compound  symmetry  case  theory  remark  result  measured
Al3As2P  Imm2  -  DFT (r2SCAN)  -  lowest ω_opt(Γ) (< 0 if imaginary) 104.0 cm^-1  -
CsRb₃K₂As₂  P3m1  +2% uniaxial strain along [0001], other dimensions held  DFT (PBEsol)  without LO-TO splitting  highest-frequency Γ mode without LO–TO splitting 126 cm^-1  -
PtPd₆Cu  Fm3̄m  -  SevenNet-l3i5 (machine-learned potential)  -  G_VRH 53.26 GPa; Young's modulus E in the Hill approximation 144.5 GPa; elastic stiffness constant C11 203.8 GPa; elastic stiffness constant C12 150.4 GPa; elastic stiffness constant C44 84.27 GPa; Poisson's ratio (Voigt–Reuss–Hill average) 0.357  -
Ga₄AlP₂As₃  R3m  -  hybrid DFT (HSE06)  -  theoretical minimum direct band gap 1.893 eV  -
CaRu2GeAs  I4mm  +0.5% biaxial strain in the (100) plane  r2SCAN-L  -  volume 18.3 Å^3/atom  -
Cs₄TlI₅  I4  -  DFT (PBEsol)  -  ΔEf -1.50 eV per atom  -
B₂AsN  P4̄m2  -  DFT (r2SCAN)  -  lowest ω_opt(Γ) (< 0 if imaginary) 326.3 cm^-1  -
AgMg₂InO₄  I4̄2m  -  DFT (r2SCAN)  doubtful  orientationally averaged effective hole mass (harmonic average) 2.232 m_0  -
Pb₄SnSTe₄  R3̄m  +2% biaxial strain in the (10-10) plane, other dimensions held  DFT (PBEsol)  -  theoretical bandgap energy 0.26 eV  -
Al₂BP₃  P3m1  +2% uniaxial strain along [0001]  DFT (PBEsol)  without LO-TO splitting  highest-frequency Γ mode without LO–TO splitting 684 cm^-1  -
BeMg3Te4  Cm  -0.5% uniaxial strain along [010]  DFT (PBEsol)  -  strain energy Es 0.103 meV/atom; σ (uniaxial, tension positive) -0.219 GPa  -
cubic niobium stannide  -  +2% uniaxial strain along [111], other dimensions held  DFT (PBEsol)  without LO-TO splitting  highest-frequency Γ mode without LO–TO splitting 204 cm^-1  -
Mg₃ZnO₄  P6̄m2  +1.5% biaxial strain in the (0001) plane  PBEsol on HSE06 bands + spin-orbit coupling  -  direction-averaged μe at 300 K 241.9 cm²/Vs; average in-plane electron mobility at 300 K (strain plane) 250.7 cm²/Vs; cross-plane electron mobility (normal to the strained plane, 300 K) 224.3 cm²/Vs  -
wurtzite cadmium(II) oxide  P6₃mc  -  DFT-LDA  -  theoretical bandgap energy 0.00 eV  CdO (Fm-3m): optical gap 2.5 eV (direct)
Hf₂RhAu₃  P4mm  -  DFT (PBEsol)  -  elastic stiffness constant C33 322.7 GPa; elastic stiffness constant C44 74.39 GPa; Poisson's ratio (Voigt–Reuss–Hill average) 0.402  -
TaNi₆Al  P4/mmm  -  r2SCAN+rVV10  -  density of electronic states g(E) within roughly 0.2 eV on either side of the Fermi level 0.188 states/eV per atom  -
ZrSn2S2Se4  P3m1  +1.2% uniaxial strain along [0001]  r2SCAN+D3(BJ)  -  volume 25.3 Å^3/atom  -
CuSn₂GaO₄  C2/m  -  DFT (PBEsol)  -  volume 13.8 Å^3/atom  -
Mg₂OS  Pmmn  at 4 GPa  DFT (r2SCAN)  -  volume 13.3 Å^3/atom  -
La₂O  Cmc2₁  -  DFT (r2SCAN)  -  volume 26.0 Å^3/atom  -
Hf₂PtS₆  P3̄m1  +1% uniaxial strain along [11-20]  HSE06+D3  without LO-TO splitting  highest-frequency Γ mode without LO–TO splitting 351 cm^-1  -
CaNi₄O₈  R3̄m  -  rev-vdW-DF2+U  -  net spin moment 0.15 μB/atom  -
manganese(II) telluride  Cmc2₁  +0.8% uniaxial strain along [100]  DFT-LDA  -  net spin moment 0.00 μB/atom  -
Sr₆STeSe₄  C2/m  on the lattice of Ba6STeSe4  HSEsol  -  theoretical bandgap energy 2.89 eV  -
MnSnS₄  P2/m  +3% shear strain between [010] and [001]  rVV10  -  lowest ω_opt(Γ) (< 0 if imaginary) 93.82 cm^-1  -
Ga₃InAsSb₂P  Pm  -  hybrid DFT (HSE06)  -  ΔEf -0.31 eV per atom  -
CoAsS₄  C2/m  -  r2SCAN+rVV10  -  volume 18.1 Å^3/atom  -
GaAl₂N₂Sb  P2₁  -  N12  -  ΔEf -0.40 eV per atom  -
ScAuGe  P6₃mc  -0.5% uniaxial strain along [11-20]  hybrid DFT (HSE06)  -  theoretical bandgap energy 0.00 eV  -
CSi₃  P6̄m2  -  DFT-LDA  -  volume 14.3 Å^3/atom  -
C15 LaCo₂  -  -  SevenNet-0 (machine-learned potential)  -  volume 16.4 Å^3/atom  -
In₂Al₅N₄As₃  Cm  -  MACE-MPA-0 (machine-learned potential)  doubtful: it relaxed to a cell whose proportions differ from the given one's by over 8%  K0 103 GPa  -